At the r²SCAN level, LaY3Te4F4 (#10) (remark: doubtful: the cell and its end members may not have kept one structure) shows a mixing energy relative to LaTeF and YTeF in the R-3m structure of 43.15 meV atom⁻¹.